Crystal & Symmetry & Case & Functional & Remark & Result & measured \\
\hline
NaZnHCl2 & Pmmm, orthorhombic & - & DFT (LDA) & - & formation energy from the elements -1.18 eV atom⁻¹ & - \\
fcc copper & - & - & EAM (force field) & - & energy difference ΔE with respect to the P63/mmc phase -3.93 meV/atom & - \\
YSc2In2N5 & Immm, orthorhombic & - & DFT-r2SCAN & - & lowest ω_opt(Γ) (< 0 if imaginary) 99.61 cm^-1; ⟨ε_∞⟩ 8.698; static refractive index n(0) averaged over directions 2.949 & - \\
InGaAl2P4 & R3m & +1.5% uniaxial strain along [0001] & DFT (LDA) & - & electron effective mass m* 0.32 m_e & - \\
Mn2Fe3 & Fmmm & -3.6% biaxial strain in the (001) plane, other dimensions held & optB88-vdW & - & near-Fermi-level density of states (DOS, window half-width ≈ 0.2 eV) 1.238 states/eV per atom; spin polarisation in the vicinity of the Fermi level 31.86 %; maximum local spin moment 1.921 Bohr magnetons & - \\
AlBN2 & P3m1 & -3% biaxial strain in the (0001) plane & DFT-PBEsol & - & strain energy per atom 29.28 meV/atom; mean biaxial stress (tension positive) -20.08 GPa & - \\
Cs2AuAlI6 & P4/mmm & - & DFT-PBEsol & doubtful: it includes the strain energy of another functional's geometry & formation energy from the elements -1.03 eV atom⁻¹ & - \\
ordered Cd0.5Zn0.5Se & R3m, rhombohedral & - & PET-MAD-S 1.6+D3(BJ) (machine-learned potential) & - & mean atomic volume 25.2 Å^3/atom & - \\
ordered Na0.5Li2.5Bi & P3m1, trigonal & - & DFT (LDA) & - & lowest ω_opt(Γ) (< 0 if imaginary) 38.71 cm^-1 & - \\
tungsten disulfide (WS2) & - & two-dimensional crystal & DFT-PBE & - & ionization energy 5.72 eV & - \\
YLuF6 & P2/m & - & DFT-PBE & - & bulk elastic modulus 85 GPa & - \\
Bi2RuFeO6 & R3, rhombohedral & -3.6% equibiaxial strain in (0001) & WC & - & near-Fermi-level density of states (DOS, window half-width ≈ 0.2 eV) 0.580 states/eV per atom; spin polarisation in the vicinity of the Fermi level 48.57 %; maximum local spin moment 3.645 Bohr magnetons & - \\
Li2GeWO6 & P4/m, tetragonal & - & DFT-HSE06 & - & calculated direct gap E_g,dir 3.608 eV & - \\
Be12Co & I4/mmm, tetragonal & -1% equibiaxial strain in (001) & DFT-r2SCAN & - & near-Fermi-level density of states (DOS, window half-width ≈ 0.4 eV) 0.156 states/eV per atom & - \\
wurtzite aluminum nitride & - & +1% equibiaxial strain in (0001) & DFT-HSE06 & - & calculated E_g 5.16 eV & unstrained AlN (2H, P63mc): band gap = 6.2 eV (300 K) \\
V3Cr3Ga2 & Pmm2 & +2.25% shear strain between [001] and [010] & DFT-PBE & - & ⟨d_NN⟩ 2.375 Å; minimum distance from Cr to its nearest neighbors 2.238 Å; maximum first-shell Cr–neighbour separation r_max 2.915 Å & - \\
ordered AlSb0.75P0.25 & P-43m, cubic & -1% equibiaxial strain in (001) & PET-OMat-S+D3(BJ) (machine-learned potential) & - & lowest ω_opt(Γ) (< 0 if imaginary) 59.59 cm^-1 & - \\
H4MgCdO4 & - & two-dimensional crystal, isotropic in-plane strain of +1% & HSE06@PBE & - & calculated E_g 4.21 eV & - \\
BiSc2GaN4 & C2/m & - & DFT-PBEsol & - & electron effective mass m* 0.88 m_e & - \\
Sn2Si4CGe5 & P1, triclinic & - & PET-OMAD-S (machine-learned potential) & - & formation energy from the elements 0.16 eV atom⁻¹ & - \\
ordered Hf0.25Ti0.75N & R-3m, rhombohedral & - & PET-MAD-S 1.6 (machine-learned potential) & - & mean atomic volume 10.1 Å^3/atom & - \\
Mn2CoO3 & P-3m1, trigonal & - & DFT-PBEsol & - & near-Fermi-level density of states (DOS, window half-width ≈ 0.2 eV) 0.685 states/eV per atom; spin polarisation in the vicinity of the Fermi level 1.33 %; maximum local spin moment 4.094 Bohr magnetons & - \\
strontium titanate (SrTiO3) & Amm2, orthorhombic & under uniaxial strain of -3% in the [001] direction & DFT-PBE & - & strain energy per atom 7.575 meV/atom; uniaxial stress (tension positive) -6.704 GPa & - \\
Ga6PAs5 & P3m1, trigonal & - & GFN1-xTB (tight binding) & - & lowest ω_opt(Γ) (< 0 if imaginary) 33.20 cm^-1 & - \\